First-principles data

Calculations on Ta4Rh3Au in I4/mmm with SCAN (remark: doubtful: it includes the strain energy of another functional's geometry) yield an excess enthalpy over a mechanical mixture of P4/mmm TaRh and P4/mmm TaAu of -5.635 meV atom⁻¹.